{"compound": "aqueous F⁻ attack on cluster-modeled low-k organosilicate (Si(CH3)(OH)2-OSiH3) with Si-O bond rupture", "system": "2 extra explicit H2O, [etchant] = 1 M, associative pathway", "method": "LC-ωPBE-D3(BJ)/SMD//B3LYP-D4", "remark": "this method missed its lab check", "Gibbs free energy of the reactant complex relative to the separated reactants at 25 °C [kJ mol⁻¹]": 8.5, "G(TS1) − G(separated reactants) for Si–F formation at 25 °C [kJ mol⁻¹]": 50.0, "ΔG of the adduct intermediate with respect to the separate reactants at 25 °C [kJ mol⁻¹]": 34.9, "free energy of the second transition state (Si–O bond breaking) relative to the isolated reactants at 25 °C [kJ mol⁻¹]": 57.7, "free energy of the product complex with respect to the isolated reactants at 25 °C [kJ mol⁻¹]": 24.7}
{"compound": "Si vacancy near the HfO2/Si(001) interface", "system": "3.0 Å into the Si from interface 2, the lower (001) face of Si against HfO2, at a site bonded to 4 Si", "method": "HSE06", "remark": "one site in one model; a nearby site is lower; a lower state of another sort isn't counted; not converged with the cell's size; a broken-symmetry spin state; this method missed its lab check", "E_t − E_v (+1/0), Si [eV]": 0.27, "CTL (+1/0) depth below the Si CBM [eV]": 0.86, "+1/0 trap level above the valence band edge of amorphous HfO2 [eV]": 3.10, "E_C − E_t (+1/0, a-HfO2) [eV]": 2.45}